RPA@r2SCAN run on ZrCu4Ga (#216) finished: energy of formation = -0.14 eV per atom
r²SCAN run on Li2MgY3S6 (#12) finished: energy of formation = -2.08 eV per atom
LDA run on Ca4Pt4Si3Ge (#146) finished: energy of formation = -0.98 eV per atom
r²SCAN run on Zr5Bi4 (#193) finished: energy of formation = -0.40 eV per atom
r²SCAN run on BeAg2VSe4 (I-4) finished: energy of formation = -0.53 eV per atom
r2SCAN-L run on Rh8Fe (#139) (remark: doubtful: it includes the strain energy of another functional's geometry) finished: energy of formation = 0.01 eV per atom
GGA-PBEsol run on Mn7Fe (Fm-3m) finished: energy of formation = 0.00 eV per atom
MACE-MPA-0 (machine-learned potential) run on Cd2HgZn2Te5 (#160) finished: energy of formation = -0.41 eV per atom
MACE-MPA-0 (machine-learned potential) run on CoPt (#62) finished: energy of formation = -0.06 eV per atom [measured: CoPt (P4/mmm): formation enthalpy -26.8 kJ/mol (ordered)]
PET-OMat-S (machine-learned potential) run on Sc2Hf3N4 (#164) finished: energy of formation = -1.75 eV per atom
GGA-PBEsol run on Sn2Zn3S3Se2 (R3m) finished: energy of formation = -0.49 eV per atom
r²SCAN run on CuTaVO6 (P-1), P-1 order with 33% unlike pairs (remark: not the ground state) finished: energy of formation = -2.34 eV per atom
r²SCAN run on LaCuSi (#129) finished: energy of formation = -0.61 eV per atom
r²SCAN run on Rb2PdS2 (#36) finished: energy of formation = -1.04 eV per atom
r²SCAN run on K3CeSb2S8 (P21/c) finished: energy of formation = -1.11 eV per atom
SevenNet-0+D3(BJ) (machine-learned potential) run on CFN (#107) finished: energy of formation = -0.20 eV per atom